First-principles data

Q: What does r²SCAN give for Y2Pd9Zn (space group P4/mmm, tetragonal) (remark: metallic, and in good metals electrons carry most of the heat)?
A: The bulk/shear modulus ratio is 3.18, the v_l is 4.49 km/s, the transverse sound velocity is 2.12 km/s, the average elastic wave velocity v_m is 2.38 km/s, the Debye temperature θ_D is 280 K and the minimal lattice thermal conductivity (k_min) is 0.75 W/m·K.

Q: What does r²SCAN give for Ti2Mn4Al3 (space group P-3m1) (remark: metallic, and in good metals electrons carry most of the heat)?
A: The bulk/shear modulus ratio is 1.36, the v_l is 5.91 km/s, the transverse sound velocity is 3.60 km/s, the average elastic wave velocity v_m is 3.98 km/s, the Debye temperature θ_D is 489 K and the minimal lattice thermal conductivity (k_min) is 1.2 W/m·K.

Q: What does r²SCAN give for Ba2MoO5 (space group Pna21, orthorhombic)?
A: The bulk/shear modulus ratio is 1.78, the v_l is 4.43 km/s, the transverse sound velocity is 2.51 km/s, the average elastic wave velocity v_m is 2.79 km/s, the Debye temperature θ_D is 334 K and the minimal lattice thermal conductivity (k_min) is 0.85 W/m·K.

Q: What does r2SCAN+rVV10 give for Ba8AuO2 (space group C2/m, monoclinic) (remark: metallic, and in good metals electrons carry most of the heat)?
A: The bulk/shear modulus ratio is 2.13, the v_l is 2.03 km/s, the transverse sound velocity is 1.09 km/s, the average elastic wave velocity v_m is 1.22 km/s, the Debye temperature θ_D is 98 K and the minimal lattice thermal conductivity (k_min) is 0.17 W/m·K.